Computed values

V_O near the nitrided SiO2/polar-face 4H-SiC interface, 2.0 Å into the amorphous SiO2 from interface 1, the Si face, (0001), of 4H-SiC against nitrided SiO2, at a site bonded to 2 Si / hybrid DFT (HSE06) (remark: one site in one model; the carrier is trapped on other atoms nearby; its rebonding leaves an atom further out short of a bond; this method missed its lab check) / effective correlation energy U (charge +1) 0.90 eV